{"formula": "calcium oxide", "sg": "#225", "case": "(211)-oriented surface, 15.6 Å thick slab, relaxed (1×1) surface cell, cleaved between planes 0.98 Å apart, both surfaces terminated by Ca and O", "xc": "r²SCAN", "remark": "may be a surface state", "depth of the highest filled level below the vacuum level [eV]": 2.35}